Calculated properties

| Formula | Symmetry | Functional | Gd 5d PDOS at EF (states/eV/Gd atom) | Gd 4f PDOS at EF (states/eV/Gd atom) | Mn 3d PDOS at EF (states/eV/Mn atom) | Cu 3d PDOS at EF (states/eV/Cu atom) | P 3p PDOS at EF (states/eV/P atom) |
|---|---|---|---|---|---|---|---|
| hexagonal Gd2Mn3Cu9P7 | P-6, hexagonal | r2SCAN meta-GGA | 0.14 | 0.024 | 0.10 | 0.034 | 0.092 |